Calculations on shandite Co3InS2Sn (strained +2.25% in shear between [11-20] and [0001]) with DFT (PBE) yield an E_strained − E_unstrained of 1.408 meV atom⁻¹ and a tangential stress of 1.272 GPa.